## B2 ZrCu, (111) biaxial strain, ε = +3%
DFT (LDA) results
remark: doubtful
strain normal to the (111) plane: -2.833 %

## gamma-CuBr [F-43m, cubic], (111) biaxial strain, ε = +2%
DFT-PBE results
remark: doubtful
strain normal to the (111) plane: -1.834 %